trigonal YAlInN3 (P3m1), (11-20) surface plane, thickness t = 4.8 Å by GGA-PBEsol => E_surf 2.09 J/m²
Rb2Cu2Cl3Br3 (Cm) by PET-OMat-S (machine-learned potential) => V/N 29.2 Å³ per atom
Zr4Ge3Sn (P3m1), under +2.4% of biaxial strain in the (0001) plane (on the ordered crystal's own axes) by DFT-LDA => electronic density of states near the Fermi level (within about 0.4 eV) 0.790 states/eV per atom
rhombohedral MgGaAl14 (R-3m) by GGA-PBEsol (remark: doubtful: it includes the strain energy of another functional's geometry) => mixing energy relative to MgAl7 and GaAl7 in the R-3m structure 0.506 meV atom⁻¹
ZrNBr (Pmmn) by DFT-LDA (remark: doubtful) => average electron effective mass 0.42 m0
hexagonal ZrMoS4 (P-6m2), Cl dopant on a S site (Cl_S) (next to 3 Zr), substitution level 1/16 by PBE+D3(BJ) => a-axis lattice constant 3.328 Å, lattice parameter c 12.10 Å, mean dopant–neighbour distance over the 3 closest atoms 2.617 Å, change in cell volume per atom 0.158 %
CsCl-type LiAg (Pm-3m) by r2SCAN+D3(BJ) => formation energy -0.18 eV atom⁻¹
InGaAl8P10 (Pm) by PET-OMat-S (machine-learned potential) => longitudinal wave speed cL in a polycrystal 7.114 km s⁻¹, polycrystalline shear wave velocity 4.061 km s⁻¹, Debye temperature (elastic) 484.1 K
rhombohedral BiSbSeTe2 (R3m), nanosheet, 1-layer slab by PBE+D3(BJ) => mean distance to the closest neighbouring atom 3.009 Å, height difference Δz between the highest and lowest atoms 7.175 Å, a-axis lattice constant 4.219 Å
monoclinic AlB3P4 (C2/m) by rVV10 => electronic density of states near the Fermi level (within about 0.4 eV) 0.089 states/eV per atom
tungsten disulphide, Mo dopant on a W site (Mo_W) in a sheet, substitution level 1/12 by r²SCAN (remark: doubtful: it includes the strain energy of another functional's geometry) => ΔE_sub -0.23 eV
orthorhombic IrAgSi2 (Pmn21) by GGA-PBEsol => V/N 15.1 Å³ per atom